Computed values

amorphous InGaZnO4, Ga atom (bonded to 5 O; 2.33 Å from the defect) at interstitial H (charge -1; as a hydroxyl; nearest metals Ga at 2.3 Å, In at 2.8 Å, In at 2.9 Å, In at 3.2 Å and In at 3.3 Å) / r²SCAN (remark: such values missed their lab check; a learned potential made the glass; it may ionize in a larger cell; metals trap two of the electrons, and in HSE06 such forms are almost never as stable as charge +1) / quadrupole coupling C_Q of ⁷¹Ga: -12.8 MHz / field-gradient asymmetry η: 0.40